1. MnBaP in P4/nmm: LDA formation energy -0.75 eV atom⁻¹
2. PdPtGe2Si2 in R-3m: MACE-MPA-0 (machine-learned potential) lowest optical phonon frequency at Γ (imaginary shown as negative) 35.09 cm^-1
3. CdS in R3m: PBEsol elastic tensor component C33 95.42 GPa, elastic tensor component C44 15.10 GPa, ν_H 0.370, longitudinal wave speed c_L in a polycrystal 4.174 km s⁻¹, S-wave velocity of the polycrystalline material 1.896 km s⁻¹, θ_D from elastic constants 218.5 K [measured: CdS (P63mc): Poisson's ratio 0.38, longitudinal speed of sound 4.5 km/s (single crystal, 300 K, piezoelectrically active mode), transverse speed of sound 1.76 km/s, Debye temperature 219 K]
4. Ti3GeN2 in P63/mmc: r2SCAN+rVV10 density of electronic states g(E) within roughly 0.4 eV on either side of the Fermi level 0.437 states/eV per atom
5. Ir2W in C2/m, at the lattice parameters of WCo2: HSE06 computed band-gap energy 0.00 eV
6. Ni6CoMn in Pmm2: PBEsol computed band-gap energy 0.00 eV
7. Ge6S5 in C2/m: HSE06 density of electronic states g(E) within roughly 0.4 eV on either side of the Fermi level 0.240 states/eV per atom
8. Zr5Ru4Co in P4/mmm: r2SCAN density of electronic states g(E) within roughly 0.2 eV on either side of the Fermi level 0.416 states/eV per atom
9. Na4Si3Ge in Pmm2, (010)-plane biaxial strain: -1%: LDA density of electronic states g(E) within roughly 0.2 eV on either side of the Fermi level 0.260 states/eV per atom
10. Na6Si2O7 in P2/c, at the lattice parameters of Ag6Si2O7: optB88-vdW computed band-gap energy 3.15 eV
11. MgCu6Ge in P4/mmm: HSE06 (remark: doubtful: it relaxed to a cell whose proportions differ from the given one's by over 8%) density of electronic states g(E) within roughly 0.2 eV on either side of the Fermi level 0.233 states/eV per atom
12. FeCrSi2 in Fm-3m: LDA magnetization M 0.25 Bohr magnetons per atom
13. Co2RuNb in Amm2: PET-OMat-S (machine-learned potential) formation energy -0.12 eV atom⁻¹
14. TiCa2O4 in I4/mmm: WC computed minimum direct energy gap 2.192 eV
15. BiTlF6 in Fm-3m, +1.2% uniaxial strain along [001]: GLLB-SC computed minimum direct energy gap 4.355 eV
16. FeSi-type CrGe, ε_[111] = -1.5%, uniaxial: PBEsol length of lattice vector a 4.689 Å, mass density 8.029 g/cm^3, average nearest-neighbor distance 2.374 Å, min. Cr–1NN distance 2.354 Å, distance from Cr to its farthest first-shell neighbor 2.920 Å, average transverse strain 0.398 % [measured: unstrained CrGe (FeSi type (B20), P213): a = 4.789 Å]